Computed values

When adsorbed Cl atom on the Si-terminated (011) surface of PtSi (cell axes b < a < c) carrying 17.7 preadsorbed Pt per nm² (simulation cell of 1.58 nm² in the surface plane) is calculated with rev-vdW-DF2, the shortest bond from adsorbate Cl to surface Pt is 2.35 Å.